Computed values

Q: What does mBEEF give for tetragonal O4 Si1 Sn1 (I-4, #82)?
A: The volume is 18 Å³ per atom.

Q: What does HSE06 give for MnCo2Al4 (R-3m) (remark: not the ground state)?
A: The bulk modulus is 137 GPa.

Task: estimate the PET-OMAD-S (machine-learned potential) result for rhombohedral As1 Bi1 Sc2 (R-3m, #166).
Answer: volume 23 Å³ per atom

Task: estimate the PET-OMAD-S (machine-learned potential) result for rhombohedral Bi3 Ga5 P1 Sb1 (R3m, #160).
Answer: lowest optical phonon at the zone centre (negative if imaginary) 23.23 cm⁻¹

Task: estimate the PBEsol result for trigonal Al2 Ga1 N3 (P-3m1, #164) (at 8 GPa).
Answer: lowest optical phonon at the zone centre (negative if imaginary) 181.3 cm⁻¹, mean lattice thermal conductivity at 300 K 26.89 W/(m K), lattice thermal conductivity across the c axis at 300 K 28.74 W/(m K), lattice thermal conductivity along the c axis at 300 K 23.19 W/(m K) and mean lattice thermal conductivity at 300 K with a single isotope of each element 27.11 W/(m K)

Task: estimate the PBEsol result for orthorhombic Cd3 S1 Te2 (Imm2, #44).
Answer: lowest optical phonon at the zone centre (negative if imaginary) 29.96 cm⁻¹

Task: estimate the optPBE-vdW result for Rb2Li4PSb (Pmm2).
Answer: hole mass (harmonic mean over directions) 0.384 m_e, shear modulus (Hill average) 11.68 GPa, Young's modulus (Hill average) 29.17 GPa, Poisson's ratio (Hill average) 0.249 and longitudinal speed of sound in a polycrystal 3.572 km/s

Task: estimate the PET-OMat-S (machine-learned potential) result for triclinic Ta5 W1 (P-1, #2).
Answer: volume 18 Å³ per atom

Task: estimate the MACE-MPA-0 (machine-learned potential) result for tetragonal B1 Ni1 Rh2 Y1 (P4/mmm, #123) (remark: without LO-TO splitting).
Answer: top optical phonon 474 cm⁻¹

Q: What does HISS+SOC give for tetragonal As4 In5 Sb1 (I-4m2, #119)?
A: The volume is 29 Å³ per atom.

Task: estimate the SevenNet-l3i5 (machine-learned potential) result for TiSi3C4 (Pmm2) (+1% biaxial strain in the (001) plane).
Answer: energy relative to the unstrained cell 1.598 meV/atom and mean in-plane stress, positive in tension 2.326 GPa

Q: What does v2-sregTM give for Hf2WSe2Te4 (P3m1)?
A: The density of states within about 0.2 eV of the Fermi level is 0.277 states/eV per atom.

Q: What does r2SCAN give for monoclinic Cl2 Hg1 O2 Pb2 (C2/m, #12)?
A: The static permittivity is 27.

Task: estimate the SevenNet-0+D3(BJ) (machine-learned potential) result for monoclinic silicon dioxide (C2, #5) (-2.4% biaxial strain in the (010) plane, other dimensions held).
Answer: energy relative to the unstrained cell 4.004 meV/atom and mean in-plane stress, positive in tension -1.830 GPa

Q: What does HSE12s give for cubic Si1 Zn2 (Fm-3m, #225)?
A: The density of states within about 0.2 eV of the Fermi level is 0.167 states/eV per atom, the mean Fermi velocity is 10.20 10⁵ m/s, the shear modulus (Hill average) is 35.17 GPa, the Young's modulus (Hill average) is 91.21 GPa, the elastic constant C11 is 109.5 GPa and the elastic constant C12 is 57.47 GPa.

Q: What does HSE06 give for SnB2Se4 (I422)?
A: The calculated band gap is 2.4 eV.

Task: estimate the HSE06 result for ScSnSbTe4 (R3m) (+2% uniaxial strain along [0001], other dimensions held).
Answer: calculated band gap 0.7 eV

Q: What does PBEsol+D3(BJ) give for monoclinic Cs1 F2 O2 (C2/m, #12) (remark: doubtful: the average over energy may be far from the value at the Fermi level itself, and can even change the other way)?
A: The density of states within about 0.2 eV of the Fermi level is 1.076 states/eV per atom.

Q: What does vdW-DF give for ZrIr2Ga (I4/mmm) (remark: doubtful: it includes the strain energy of another functional's geometry)?
A: The energy of formation is -0.7 eV per atom.

Task: estimate the PBEsol result for trigonal Al4 Ga1 In1 Sb6 (P3m1, #156).
Answer: energy of formation -0.1 eV per atom

Q: What does optB88-vdW give for tetragonal Au1 Ga1 Te2 (I-42d, #122)?
A: The volume is 32 Å³ per atom.

Task: estimate the r2SCAN result for tetragonal Ag1 Mg2 Sc1 (P4mm, #99) (on the lattice of Mg2ScCu).
Answer: mean distance to the nearest neighbour 2.885 Å and mean distance from the Ag site to its 8 nearest neighbours 2.847 Å

Q: What does PBEsol give for rhombohedral Cu2 Mg1 Sr1 (R3m, #160) (on the lattice of SrMgZn2)?
A: The resistivity from phonons at 300 K (in the basal plane) is 10.04 μΩ cm, the resistivity from phonons at 300 K (along c) is 23.22 μΩ cm, the electron-phonon coupling constant λ is 0.303 and the electrons' mean free path at 300 K is 11.93 nm.

Task: estimate the SOGGA11 result for Al6P5As (P-4m2).
Answer: lowest optical phonon at the zone centre (negative if imaginary) 51.63 cm⁻¹

Task: estimate the PET-OMAD-S (machine-learned potential) result for rhombohedral C4 Mo1 Ti4 V3 (R3m, #160) (remark: doubtful: the cell is unstable against strain in DFT).
Answer: elastic constant C44 27.86 GPa, Poisson's ratio (Hill average) 0.416, longitudinal speed of sound in a polycrystal 6.078 km/s, transverse speed of sound in a polycrystal 2.308 km/s and elastic Debye temperature 341.1 K

Q: What does PBEsol give for tetragonal Al1 Ga1 N3 Sc1 (I4mm, #107) (+4.5% biaxial strain in the (110) plane)?
A: The lowest optical phonon at the zone centre (negative if imaginary) is -188.4 cm⁻¹.

Q: What does optB86b-vdW give for Heusler MnPd2Ge (Fm-3m, #225)?
A: The volume is 15 Å³ per atom.

Task: estimate the r²SCAN+SOC result for tetragonal Al1 In1 Na2 Se4 (I-4, #82).
Answer: calculated band gap 2.5 eV

Task: estimate the optB88-vdW result for tetragonal Ba1 Pd1 Si2 Sn1 (I4mm, #107).
Answer: energy of formation -0.4 eV per atom

Q: What does PBEsol give for rhombohedral C1 Ga1 Hf2 (R-3m, #166)?
A: The lowest optical phonon at the zone centre (negative if imaginary) is 117.9 cm⁻¹.

Task: estimate the MS0 result for cubic H6 Na2 Pd1 (Fm-3m, #225) (+1% uniaxial strain along [001]).
Answer: energy relative to the unstrained cell 0.278 meV/atom and uniaxial stress, positive in tension 0.305 GPa

Q: What does PBEsol give for trigonal Ge8 Pb1 Si3 (P3m1, #156)?
A: The volume is 23 Å³ per atom.